First-principles data

C interstitial near the Al2O3/4H-SiC(0001) interface, C-face (000-1) 4H-SiC/a-Al2O3 interface 2, 4.0 Å on the Al2O3 side, bonded to 1 Al + 2 O in the +2 state and to 5 Al in the -4 state by HSE06 (remark: one site in one model; a metastable level; not converged with the cell's size; this method missed its lab check) => +2/+1 trap level above the valence band edge of 4H-SiC 1.09 eV, E_C − ε(+2/+1) of 4H-SiC 2.05 eV, ε(+2/+1) − E_VBM, a-Al2O3 3.17 eV, energy from the +2/+1 transition level up to the amorphous Al2O3 CBM 2.27 eV
a Si vacancy near the interface of SiO2 on 4H-SiC(11-20), 5.3 Å into the 4H-SiC from interface 1, at a site bonded to 4 C by TASK (remark: one site in one model; a metastable level in HSE06; the defect moves or rebonds away from this site; the same calculation in HSE06 missed its lab check) => +1/0 trap level above the valence band edge of 4H-SiC 1.79 eV, 0/-1 trap level above the valence band edge of 4H-SiC 0.88 eV